Calculated properties

[r2SCAN+rVV10] tetragonal MgCdGe₂P₄ (I4̄): ρ_calc = 3.82 g/cm³, formation energy ΔEcp relative to the most competing phases = 4 meV atom⁻¹, E_coh = 3.46 eV atom⁻¹
[DFT (r2SCAN)] orthorhombic Ca₃MgO₄ (Cmmm): ρ_calc = 3.41 g/cm³, formation energy ΔEcp relative to the most competing phases = 85 meV atom⁻¹, E_coh = 5.49 eV atom⁻¹
[r2SCAN+rVV10] orthorhombic MgZn₂O₃ (Cmc2₁): ρ_calc = 4.80 g/cm³, formation energy ΔEcp relative to the most competing phases = 41 meV atom⁻¹, E_coh = 4.37 eV atom⁻¹
[r2SCAN+rVV10] Mg2SnSe4 (Pnma): ρ_calc = 4.60 g/cm³, formation energy ΔEcp relative to the most competing phases = 10 meV atom⁻¹, E_coh = 3.57 eV atom⁻¹
[r2SCAN+rVV10] orthorhombic HfZr₂Rh₃ (Immm): ρ_calc = 10.47 g/cm³, formation energy ΔEcp relative to the most competing phases = -2 meV atom⁻¹, E_coh = 6.92 eV atom⁻¹, DOS at EF = 0.39 per eV per atom
[DFT (r2SCAN)] tetragonal Cu₆TaNbTe₈ (P4̄m2): ρ_calc = 6.57 g/cm³, formation energy ΔEcp relative to the most competing phases = 0 meV atom⁻¹, E_coh = 3.84 eV atom⁻¹
[DFT (r2SCAN)] orthorhombic Ca₃Ni₂Ge₇ (Cmmm): ρ_calc = 5.48 g/cm³, formation energy ΔEcp relative to the most competing phases = 71 meV atom⁻¹, E_coh = 4.01 eV atom⁻¹, DOS at EF = 0.45 per eV per atom
[r2SCAN+rVV10] rhombohedral Tl₂PbW₂O₈ (R3̄m): ρ_calc = 8.20 g/cm³, formation energy ΔEcp relative to the most competing phases = 33 meV atom⁻¹, E_coh = 5.51 eV atom⁻¹
[r2SCAN+rVV10] rhombohedral SrBi₂Te₄ (R3̄m): ρ_calc = 6.72 g/cm³, formation energy ΔEcp relative to the most competing phases = 39 meV atom⁻¹, E_coh = 3.15 eV atom⁻¹
[r2SCAN+rVV10] NaCl-type SnSe: ρ_calc = 6.13 g/cm³, E_coh = 3.52 eV atom⁻¹, DOS at EF = 0.013 per eV per atom [observed: SnSe (Pnma): density 6.2 g/cm³, cohesive energy 619 kJ/mol (heats of formation)]
[r2SCAN+rVV10] stannite Ag₂CdGeSe₄: ρ_calc = 5.71 g/cm³, formation energy ΔEcp relative to the most competing phases = 20 meV atom⁻¹, E_coh = 3.14 eV atom⁻¹
[r2SCAN+rVV10] tetragonal BaTe₂ (I4/mcm): ρ_calc = 5.63 g/cm³, formation energy ΔEcp relative to the most competing phases = -5 meV atom⁻¹, E_coh = 3.84 eV atom⁻¹